Within rVV10, C7H10NO5P (space group P-1) (remark: doubtful) is found to have a hole conductivity effective mass (directional harmonic mean) of 2.843 m_0.